Computed values

Q: What does HSE06 (partly with r2SCAN force constants) + T-matrix and Boltzmann transport give for the point defect Sb(Ga) in α-Ga₂O₃ (R3̄c, #167) (q = +2, n_def = 1 × 10²⁰ cm⁻³, no scattering by free carriers) (remark: the same calculation in r2SCAN missed its lab check on dopants that give free carriers; the defect's scattering is probably a little low)?
A: The mean phonon-defect scattering rate from the force-constant change alone (1.5 THz) is 0.60 ns⁻¹, the mean phonon-defect scattering rate from the force-constant change alone (2 THz) is 2.3 ns⁻¹, the mean phonon-defect scattering rate from the force-constant change alone (3 THz) is 17 ns⁻¹, the mean phonon-defect scattering rate from the force-constant change alone (4 THz) is 50 ns⁻¹, the mean phonon-defect scattering rate from the force-constant change alone (6 THz) is 39 ns⁻¹ and the mean phonon-defect scattering rate from the force-constant change alone (8 THz) is 94 ns⁻¹.

Q: What does HSE06 (partly with r2SCAN force constants) + T-matrix and Boltzmann transport give for the point defect Te(C) in 3C-SiC (F4̄3m, #216) (q = +2, n_def = 1 × 10²⁰ cm⁻³, no scattering by free carriers) (remark: the same calculation in r2SCAN missed its lab check on dopants that give free carriers; the defect's scattering is probably a little low)?
A: The mean phonon-defect scattering rate from the force-constant change alone (2 THz) is 0.082 ns⁻¹, the mean phonon-defect scattering rate from the force-constant change alone (3 THz) is 0.48 ns⁻¹, the mean phonon-defect scattering rate from the force-constant change alone (4 THz) is 1.9 ns⁻¹, the mean phonon-defect scattering rate from the force-constant change alone (6 THz) is 18 ns⁻¹, the mean phonon-defect scattering rate from the force-constant change alone (8 THz) is 180 ns⁻¹ and the mean phonon-defect scattering rate from the force-constant change alone (12 THz) is 92 ns⁻¹.

Q: What does HSE06 (partly with r2SCAN force constants) + T-matrix and Boltzmann transport give for the point defect Bi(Si) in Si-I (q = +1, n_def = 1 × 10²⁰ cm⁻³, no scattering by free carriers) (remark: the same calculation in r2SCAN missed its lab check on dopants that give free carriers; from a small supercell, whose images affect the defect strongly)?
A: The mean phonon-defect scattering rate from the force-constant change alone (1 THz) is 0.0089 ns⁻¹, the mean phonon-defect scattering rate from the force-constant change alone (1.5 THz) is 0.052 ns⁻¹, the mean phonon-defect scattering rate from the force-constant change alone (2 THz) is 0.21 ns⁻¹, the mean phonon-defect scattering rate from the force-constant change alone (3 THz) is 3.2 ns⁻¹, the mean phonon-defect scattering rate from the force-constant change alone (4 THz) is 45 ns⁻¹ and the mean phonon-defect scattering rate from the force-constant change alone (6 THz) is 27 ns⁻¹.

Task: estimate the r2SCAN + T-matrix and Boltzmann transport result for the point defect C(Ga) in zincblende GaP (q = +1, n_def = 1 × 10²⁰ cm⁻³, no scattering by free carriers) (remark: this method missed its lab check on dopants that give free carriers; the defect's scattering is probably a little low).
Answer: mean phonon-defect scattering rate from the force-constant change alone (0.5 THz) 0.0028 ns⁻¹, mean phonon-defect scattering rate from the force-constant change alone (1 THz) 0.051 ns⁻¹, mean phonon-defect scattering rate from the force-constant change alone (1.5 THz) 0.39 ns⁻¹, mean phonon-defect scattering rate from the force-constant change alone (2 THz) 2.6 ns⁻¹ and mean phonon-defect scattering rate from the force-constant change alone (3 THz) 31 ns⁻¹

Q: What does r2SCAN + T-matrix and Boltzmann transport give for Zn on Si's site in zinc-blende GeSi (F-43m) (ordered model, charge -2, no free-carrier scattering, 1e20 defects/cm³) (remark: this method missed its lab check on dopants that give free carriers; the real, disordered material conducts heat much less well)?
A: The mean phonon-defect scattering rate from the force-constant change alone (0.5 THz) is 0.0081 ns⁻¹, the mean phonon-defect scattering rate from the force-constant change alone (1 THz) is 0.13 ns⁻¹, the mean phonon-defect scattering rate from the force-constant change alone (1.5 THz) is 0.81 ns⁻¹, the mean phonon-defect scattering rate from the force-constant change alone (2 THz) is 4.3 ns⁻¹, the mean phonon-defect scattering rate from the force-constant change alone (3 THz) is 74 ns⁻¹ and the mean phonon-defect scattering rate from the force-constant change alone (4 THz) is 41 ns⁻¹.

Q: What does r2SCAN + T-matrix and Boltzmann transport give for the point defect La(In) in zincblende InP (1 × 10²⁰ neutral defects per cubic centimeter) (remark: this method missed its lab check)?
A: The mean phonon-defect scattering rate from the force-constant change alone (0.5 THz) is 0.34 ns⁻¹, the mean phonon-defect scattering rate from the force-constant change alone (1 THz) is 19 ns⁻¹, the mean phonon-defect scattering rate from the force-constant change alone (1.5 THz) is 110 ns⁻¹, the mean phonon-defect scattering rate from the force-constant change alone (2 THz) is 56 ns⁻¹ and the mean phonon-defect scattering rate from the force-constant change alone (3 THz) is 25 ns⁻¹.

Q: What does r2SCAN + T-matrix and Boltzmann transport give for the point defect O(Sb) in B3 AlSb (charge state -1, off-center O, free-carrier scattering neglected, defect concentration 1×10²⁰ cm⁻³) (remark: this method missed its lab check on dopants that give free carriers; the defect's scattering is probably a little low)?
A: The mean phonon-defect scattering rate from the force-constant change alone (0.5 THz) is 1.6 ns⁻¹, the mean phonon-defect scattering rate from the force-constant change alone (1 THz) is 91 ns⁻¹, the mean phonon-defect scattering rate from the force-constant change alone (1.5 THz) is 67 ns⁻¹, the mean phonon-defect scattering rate from the force-constant change alone (2 THz) is 73 ns⁻¹ and the mean phonon-defect scattering rate from the force-constant change alone (3 THz) is 110 ns⁻¹.

Q: What does PBEsol (partly with r2SCAN force constants) + T-matrix and Boltzmann transport give for the point defect Nb(Zn) in wurtzite ZnO (P6₃mc, #186) (q = +3, n_def = 1 × 10²⁰ cm⁻³, no scattering by free carriers) (remark: the same calculation in r2SCAN missed its lab check on dopants that give free carriers; the defect's scattering is probably a little low; the change in the bonds probably reaches beyond the atoms calculated)?
A: The mean phonon-defect scattering rate from the force-constant change alone (1.5 THz) is 13 ns⁻¹, the mean phonon-defect scattering rate from the force-constant change alone (2 THz) is 51 ns⁻¹, the mean phonon-defect scattering rate from the force-constant change alone (3 THz) is 100 ns⁻¹ and the mean phonon-defect scattering rate from the force-constant change alone (4 THz) is 94 ns⁻¹.

Q: What does PBEsol (partly with r2SCAN force constants) + T-matrix and Boltzmann transport give for the point defect B(N) in w-AlN (q = +4, B relaxed into a vacancy–B_i-like complex, phonon–electron scattering omitted, n_def = 1 × 10^20 cm^-3) (remark: the same calculation in r2SCAN missed its lab check on dopants that give free carriers; the defect's scattering is probably a little low)?
A: The mean phonon-defect scattering rate from the force-constant change alone (2 THz) is 2.2 ns⁻¹, the mean phonon-defect scattering rate from the force-constant change alone (3 THz) is 14 ns⁻¹, the mean phonon-defect scattering rate from the force-constant change alone (4 THz) is 110 ns⁻¹, the mean phonon-defect scattering rate from the force-constant change alone (6 THz) is 290 ns⁻¹, the mean phonon-defect scattering rate from the force-constant change alone (8 THz) is 260 ns⁻¹ and the mean phonon-defect scattering rate from the force-constant change alone (12 THz) is 220 ns⁻¹.

Q: What does PBEsol (partly with r2SCAN force constants) + T-matrix and Boltzmann transport give for the point defect Mg(Sn) in rutile SnO₂ (q = -2, n_def = 1 × 10²⁰ cm⁻³, no scattering by free carriers) (remark: the same calculation in r2SCAN missed its lab check on dopants that give free carriers; the defect's scattering is probably a little low)?
A: The mean phonon-defect scattering rate from the force-constant change alone (1.5 THz) is 0.52 ns⁻¹, the mean phonon-defect scattering rate from the force-constant change alone (2 THz) is 2.0 ns⁻¹, the mean phonon-defect scattering rate from the force-constant change alone (3 THz) is 34 ns⁻¹, the mean phonon-defect scattering rate from the force-constant change alone (4 THz) is 47 ns⁻¹, the mean phonon-defect scattering rate from the force-constant change alone (6 THz) is 75 ns⁻¹ and the mean phonon-defect scattering rate from the force-constant change alone (8 THz) is 73 ns⁻¹.

Task: estimate the PBEsol (partly with r2SCAN force constants) + T-matrix and Boltzmann transport result for the point defect Siᵢ in c-BAs (q = +2, n_def = 1 × 10²⁰ cm⁻³, no scattering by free carriers) (remark: the same calculation in r2SCAN missed its lab check on dopants that give free carriers; from a small supercell, whose images affect the defect strongly).
Answer: mean phonon-defect scattering rate from the force-constant change alone (1.5 THz) 0.24 ns⁻¹, mean phonon-defect scattering rate from the force-constant change alone (2 THz) 0.86 ns⁻¹, mean phonon-defect scattering rate from the force-constant change alone (3 THz) 6.9 ns⁻¹, mean phonon-defect scattering rate from the force-constant change alone (4 THz) 62 ns⁻¹, mean phonon-defect scattering rate from the force-constant change alone (6 THz) 120 ns⁻¹ and mean phonon-defect scattering rate from the force-constant change alone (8 THz) 76 ns⁻¹

Task: estimate the r2SCAN + T-matrix and Boltzmann transport result for the point defect S(As) in zincblende InAs (q = +1, n_def = 1 × 10²⁰ cm⁻³, no scattering by free carriers) (remark: this method missed its lab check on dopants that give free carriers; the defect's scattering is probably a little low; the host's gap nearly or wholly closes in this functional).
Answer: mean phonon-defect scattering rate from the force-constant change alone (0.5 THz) 0.0050 ns⁻¹, mean phonon-defect scattering rate from the force-constant change alone (1 THz) 0.35 ns⁻¹, mean phonon-defect scattering rate from the force-constant change alone (1.5 THz) 8.2 ns⁻¹ and mean phonon-defect scattering rate from the force-constant change alone (2 THz) 7.7 ns⁻¹

Task: estimate the HSE06 (partly with r2SCAN force constants) + T-matrix and Boltzmann transport result for the point defect O(P) in zincblende BP (F4̄3m, #216) (charge state -1, off-center O, free-carrier scattering neglected, defect concentration 1×10²⁰ cm⁻³) (remark: the same calculation in r2SCAN missed its lab check on dopants that give free carriers; from a small supercell, whose images affect the defect strongly).
Answer: mean phonon-defect scattering rate from the force-constant change alone (1.5 THz) 0.25 ns⁻¹, mean phonon-defect scattering rate from the force-constant change alone (2 THz) 0.93 ns⁻¹, mean phonon-defect scattering rate from the force-constant change alone (3 THz) 11 ns⁻¹, mean phonon-defect scattering rate from the force-constant change alone (4 THz) 220 ns⁻¹, mean phonon-defect scattering rate from the force-constant change alone (6 THz) 120 ns⁻¹ and mean phonon-defect scattering rate from the force-constant change alone (8 THz) 120 ns⁻¹

Task: estimate the PBEsol (partly with r2SCAN force constants) + T-matrix and Boltzmann transport result for the point defect Siᵢ in C (Fd3̄m, #227) (defect conc. 1E20/cm³, zero charge, 2 unpaired e⁻) (remark: the same calculation in r2SCAN missed its lab check; leaves out scattering by the defect's spin or reorientation; from a small supercell, whose images affect the defect strongly).
Answer: mean phonon-defect scattering rate from the force-constant change alone (4 THz) 0.59 ns⁻¹, mean phonon-defect scattering rate from the force-constant change alone (6 THz) 3.8 ns⁻¹, mean phonon-defect scattering rate from the force-constant change alone (8 THz) 64 ns⁻¹, mean phonon-defect scattering rate from the force-constant change alone (12 THz) 89 ns⁻¹, mean phonon-defect scattering rate from the force-constant change alone (16 THz) 190 ns⁻¹ and mean phonon-defect scattering rate from the force-constant change alone (24 THz) 130 ns⁻¹

Q: What does HSE06 (partly with r2SCAN force constants) + T-matrix and Boltzmann transport give for the point defect Feᵢ in m-HfO₂ (defect density 1e20 cm-3, +3 charge state, 3 unpaired spins, electron-phonon scattering not included) (remark: the same calculation in r2SCAN missed its lab check on dopants that give free carriers; the defect's scattering is probably a little low; leaves out scattering by the defect's spin or reorientation; the host's anharmonic force constants fit less well than usual)?
A: The mean phonon-defect scattering rate from the force-constant change alone (1.5 THz) is 6.3 ns⁻¹, the mean phonon-defect scattering rate from the force-constant change alone (2 THz) is 20 ns⁻¹, the mean phonon-defect scattering rate from the force-constant change alone (3 THz) is 69 ns⁻¹, the mean phonon-defect scattering rate from the force-constant change alone (4 THz) is 100 ns⁻¹, the mean phonon-defect scattering rate from the force-constant change alone (6 THz) is 130 ns⁻¹ and the mean phonon-defect scattering rate from the force-constant change alone (8 THz) is 110 ns⁻¹.

Task: estimate the PBEsol (partly with r2SCAN force constants) + T-matrix and Boltzmann transport result for the point defect Sb(Mg) in magnesium oxide MgO (Fm3̄m, #225) (q = +1, n_def = 1 × 10²⁰ cm⁻³, no scattering by free carriers) (remark: the same calculation in r2SCAN missed its lab check on dopants that give free carriers; the defect's scattering is probably a little low).
Answer: mean phonon-defect scattering rate from the force-constant change alone (2 THz) 0.20 ns⁻¹, mean phonon-defect scattering rate from the force-constant change alone (3 THz) 1.3 ns⁻¹, mean phonon-defect scattering rate from the force-constant change alone (4 THz) 5.7 ns⁻¹, mean phonon-defect scattering rate from the force-constant change alone (6 THz) 83 ns⁻¹, mean phonon-defect scattering rate from the force-constant change alone (8 THz) 140 ns⁻¹ and mean phonon-defect scattering rate from the force-constant change alone (12 THz) 200 ns⁻¹

Q: What does PBEsol (partly with r2SCAN force constants) + T-matrix and Boltzmann transport give for the point defect F(O) in bixbyite In₂O₃ (q = +1, n_def = 1 × 10²⁰ cm⁻³, no scattering by free carriers) (remark: the same calculation in r2SCAN missed its lab check on dopants that give free carriers; the defect's scattering is probably a little low; the change in the bonds probably reaches beyond the atoms calculated)?
A: The mean phonon-defect scattering rate from the force-constant change alone (0.5 THz) is 0.0042 ns⁻¹, the mean phonon-defect scattering rate from the force-constant change alone (1 THz) is 0.078 ns⁻¹, the mean phonon-defect scattering rate from the force-constant change alone (1.5 THz) is 0.47 ns⁻¹, the mean phonon-defect scattering rate from the force-constant change alone (2 THz) is 1.9 ns⁻¹, the mean phonon-defect scattering rate from the force-constant change alone (3 THz) is 13 ns⁻¹ and the mean phonon-defect scattering rate from the force-constant change alone (4 THz) is 17 ns⁻¹.

Q: What does HSE06 (partly with r2SCAN force constants) + T-matrix and Boltzmann transport give for P on N's site in BN (F-43m) (neutral, 1e20 defects/cm³) (remark: the same calculation in r2SCAN missed its lab check)?
A: The mean phonon-defect scattering rate from the force-constant change alone (3 THz) is 0.018 ns⁻¹, the mean phonon-defect scattering rate from the force-constant change alone (4 THz) is 0.058 ns⁻¹, the mean phonon-defect scattering rate from the force-constant change alone (6 THz) is 0.34 ns⁻¹, the mean phonon-defect scattering rate from the force-constant change alone (8 THz) is 1.3 ns⁻¹, the mean phonon-defect scattering rate from the force-constant change alone (12 THz) is 8.6 ns⁻¹ and the mean phonon-defect scattering rate from the force-constant change alone (16 THz) is 50 ns⁻¹.

Task: estimate the PBEsol (partly with r2SCAN force constants) + T-matrix and Boltzmann transport result for the point defect Liᵢ in α-Al₂O₃ (R3̄c, #167) (q = +1, n_def = 1 × 10²⁰ cm⁻³, no scattering by free carriers) (remark: the same calculation in r2SCAN missed its lab check on dopants that give free carriers; the defect's scattering is probably a little low).
Answer: mean phonon-defect scattering rate from the force-constant change alone (2 THz) 0.11 ns⁻¹, mean phonon-defect scattering rate from the force-constant change alone (3 THz) 0.56 ns⁻¹, mean phonon-defect scattering rate from the force-constant change alone (4 THz) 1.9 ns⁻¹, mean phonon-defect scattering rate from the force-constant change alone (6 THz) 18 ns⁻¹, mean phonon-defect scattering rate from the force-constant change alone (8 THz) 65 ns⁻¹ and mean phonon-defect scattering rate from the force-constant change alone (12 THz) 110 ns⁻¹

Q: What does r2SCAN + T-matrix and Boltzmann transport give for the point defect Cr(Si) in beta-Si₃N₄ (defect conc. 1E20/cm³, zero charge, 2 unpaired e⁻) (remark: this method missed its lab check; leaves out scattering by the defect's spin or reorientation; this method makes the pure crystal's conductivity far too high)?
A: The mean phonon-defect scattering rate from the force-constant change alone (2 THz) is 0.34 ns⁻¹, the mean phonon-defect scattering rate from the force-constant change alone (3 THz) is 4.2 ns⁻¹, the mean phonon-defect scattering rate from the force-constant change alone (4 THz) is 7.0 ns⁻¹, the mean phonon-defect scattering rate from the force-constant change alone (6 THz) is 56 ns⁻¹, the mean phonon-defect scattering rate from the force-constant change alone (8 THz) is 99 ns⁻¹ and the mean phonon-defect scattering rate from the force-constant change alone (12 THz) is 82 ns⁻¹.

Task: estimate the r2SCAN + T-matrix and Boltzmann transport result for the point defect Mo(Al) in zincblende AlP (defect density 1e20 cm-3, +1 charge state, 2 unpaired spins, electron-phonon scattering not included) (remark: this method missed its lab check on dopants that give free carriers; the defect's scattering is probably a little low; leaves out scattering by the defect's spin or reorientation).
Answer: mean phonon-defect scattering rate from the force-constant change alone (1 THz) 0.043 ns⁻¹, mean phonon-defect scattering rate from the force-constant change alone (1.5 THz) 0.24 ns⁻¹, mean phonon-defect scattering rate from the force-constant change alone (2 THz) 0.83 ns⁻¹, mean phonon-defect scattering rate from the force-constant change alone (3 THz) 5.3 ns⁻¹, mean phonon-defect scattering rate from the force-constant change alone (4 THz) 25 ns⁻¹ and mean phonon-defect scattering rate from the force-constant change alone (6 THz) 39 ns⁻¹

Task: estimate the r2SCAN + T-matrix and Boltzmann transport result for the point defect Siᵢ in B3 AlAs (q = +2, n_def = 1 × 10²⁰ cm⁻³, no scattering by free carriers) (remark: this method missed its lab check on dopants that give free carriers; the defect's scattering is probably a little low).
Answer: mean phonon-defect scattering rate from the force-constant change alone (0.5 THz) 0.046 ns⁻¹, mean phonon-defect scattering rate from the force-constant change alone (1 THz) 1.2 ns⁻¹, mean phonon-defect scattering rate from the force-constant change alone (1.5 THz) 28 ns⁻¹, mean phonon-defect scattering rate from the force-constant change alone (2 THz) 190 ns⁻¹, mean phonon-defect scattering rate from the force-constant change alone (3 THz) 89 ns⁻¹ and mean phonon-defect scattering rate from the force-constant change alone (4 THz) 73 ns⁻¹

Q: What does HSE06 (partly with r2SCAN force constants) + T-matrix and Boltzmann transport give for the point defect Mg(In) in zinc indium gallium oxide ZnInGaO₄ (R3m, #160) (ordered model, q = -1, n_def = 1×10²⁰ cm⁻³, without phonon-carrier scattering) (remark: the same calculation in r2SCAN missed its lab check on dopants that give free carriers; the defect's scattering is probably a little low; the real, disordered material conducts heat much less well)?
A: The mean phonon-defect scattering rate from the force-constant change alone (0.5 THz) is 0.0057 ns⁻¹, the mean phonon-defect scattering rate from the force-constant change alone (1 THz) is 0.086 ns⁻¹, the mean phonon-defect scattering rate from the force-constant change alone (1.5 THz) is 0.38 ns⁻¹, the mean phonon-defect scattering rate from the force-constant change alone (2 THz) is 1.1 ns⁻¹, the mean phonon-defect scattering rate from the force-constant change alone (3 THz) is 24 ns⁻¹ and the mean phonon-defect scattering rate from the force-constant change alone (4 THz) is 32 ns⁻¹.